First-principles data

Crystal & Symmetry & Case & Theory & Remark & Dissolution energy of W with elemental bulk W and Hf as reference states [eV] \\
\hline
HfC & Fm-3m & W on Hf's site & RPBE on r2SCAN geometries & not checked against measurements & 1.82 \\